Within DFT (PBEsol), ordered In0.875Al0.125Sb (space group Pmm2, orthorhombic) is found to have a volume of 26 Å³/atom. Ca2CdO3 (space group Immm) was studied in DFT (r2SCAN), where its density equals 4.941 g/cm³, its mean distance to the nearest neighbour equals 2.373 Å, its lattice constant a equals 3.377 Å, its lattice constant b equals 4.768 Å, its lattice constant c equals 10.04 Å and its mean distance from the Cd site to its 6 nearest neighbours equals 2.386 Å.